At the HSE06 level, Cl on O's site next to F on O's site in monoclinic ZrO2 (P21/c) (charge -1, spin 1/2, on the O site with 3 Zr at a mean 2.09 Å and the O site with 3 Zr at a mean 2.09 Å, about C1 symmetry, nucleus: Zr with 6 O at 2.09 to 2.37 Å and 1 Cl at 2.49 Å, with the most spin) (remark: hardly checked against measurements for such a metal; this charge is never the stable one; the orbital term is left out, and may be large; the isotropic part lacks core polarization) shows a b(⁹¹Zr) (axial hf coupling, A∥ = a + 2b) of -11.3 MHz.